Crystal; Symmetry; Functional; Theoretical Eg [eV]
β-KBiP2Se6; -; r2SCAN+rVV10; 2.04
monoclinic Sr3In2P4; C2/c; hybrid DFT (HSE06); 1.82